{"compound": "Ag3Bi", "space_group": "Pmmn", "system": "on the lattice of Ag3Sb", "method": "DFT (r2SCAN)", "average nearest-neighbor distance [Å]": 2.894, "mean Bi-site bond distance (CN = 12) [Å]": 3.044}
{"compound": "tetragonal NbSiAs", "space_group": "#129", "system": "-3% biaxial strain in the (110) plane, other dimensions held", "method": "DFT (r2SCAN)", "average nearest-neighbor distance [Å]": 2.540, "min. Nb–1NN distance [Å]": 2.609, "longest Nb–X distance (X = first-shell neighbor) [Å]": 2.738}
{"compound": "monoclinic CoZnSi", "space_group": "#11", "system": "on the lattice of CoAlSi", "method": "DFT (PBEsol)", "average nearest-neighbor distance [Å]": 2.299, "mean Zn-site bond distance (CN = 10) [Å]": 2.638}
{"compound": "monoclinic La2Si2O7", "space_group": "#12", "system": "on the lattice of La2Ti2O7", "method": "DFT (r2SCAN)", "average nearest-neighbor distance [Å]": 1.809, "mean Si-site bond distance (CN = 4) [Å]": 1.666}
{"compound": "tetragonal Zr2Si2TeSe", "space_group": "#99", "system": "+2% biaxial strain in the (110) plane, other dimensions held", "method": "DFT (r2SCAN)", "average nearest-neighbor distance [Å]": 2.736, "min. Zr–1NN distance [Å]": 2.773, "longest Zr–X distance (X = first-shell neighbor) [Å]": 2.970}
{"compound": "Mg3Ca", "space_group": "Pm-3m", "system": "on the lattice of Mg3Y", "method": "DFT (r2SCAN)", "average nearest-neighbor distance [Å]": 3.299, "mean Ca-site bond distance (CN = 12) [Å]": 3.299}
{"compound": "cubic Rb2AuI", "space_group": "#225", "system": "on the lattice of Cs2AuI", "method": "hybrid DFT (HSE06)", "average nearest-neighbor distance [Å]": 3.919, "mean Rb-site bond distance (CN = 8) [Å]": 3.919}
{"compound": "tetragonal LaCo2SnSi", "space_group": "#107", "system": "on the lattice of LaCo2SiGe", "method": "DFT (r2SCAN)", "average nearest-neighbor distance [Å]": 2.432, "mean Sn-site bond distance (CN = 4) [Å]": 2.462}
{"compound": "trigonal Cd2Al2Se3Te2", "space_group": "#164", "system": "on the lattice of Mg2Al2Se3Te2", "method": "HSE06+D3", "average nearest-neighbor distance [Å]": 2.524, "mean Cd-site bond distance (CN = 6) [Å]": 2.788}
{"compound": "cubic Rb2S", "space_group": "#225", "system": "on the lattice of K2S", "method": "DFT (r2SCAN)", "average nearest-neighbor distance [Å]": 3.208, "mean Rb-site bond distance (CN = 4) [Å]": 3.208}
{"compound": "orthorhombic Mo2CuNi", "space_group": "#25", "system": "on the lattice of Mo2IrNi", "method": "DFT (r2SCAN)", "average nearest-neighbor distance [Å]": 2.621, "mean Cu-site bond distance (CN = 12) [Å]": 2.696}
{"compound": "rhombohedral BeHgCd2S4", "space_group": "#160", "system": "on the lattice of BeHgZn2S4", "method": "DFT (r2SCAN)", "average nearest-neighbor distance [Å]": 2.257, "mean Cd-site bond distance (CN = 4) [Å]": 2.397}
{"compound": "cubic ScPt", "space_group": "#221", "system": "on the lattice of ScNi", "method": "DFT (PBEsol)", "average nearest-neighbor distance [Å]": 2.705, "mean Pt-site bond distance (CN = 8) [Å]": 2.705}
{"compound": "rhombohedral Ga2Al5P7", "space_group": "#160", "system": "on the lattice of Ga2Al5As7", "method": "DFT (r2SCAN)", "average nearest-neighbor distance [Å]": 2.456, "mean P-site bond distance (CN = 4) [Å]": 2.457}
{"compound": "Hg4SSe2Te", "space_group": "P3m1", "system": "on the lattice of Cd4SSe2Te", "method": "DFT (r2SCAN)", "average nearest-neighbor distance [Å]": 2.641, "mean Hg-site bond distance (CN = 4) [Å]": 2.678}
{"compound": "tetragonal CaZn3In", "space_group": "#107", "system": "on the lattice of BaZn3In", "method": "DFT (PBEsol)", "average nearest-neighbor distance [Å]": 2.763, "mean Ca-site bond distance (CN = 18) [Å]": 3.595}